First-principles data

formula, symmetry, theory, remark, excess enthalpy over a mechanical mixture of Cc AgCdGaTe₃ and Cc AgCdGaSe₃ [meV atom⁻¹]
triclinic Ga₂Cd₂Ag₂TeSe₅, "P1, No. 1", LDA, doubtful: it includes the strain energy of another functional's geometry, 0.112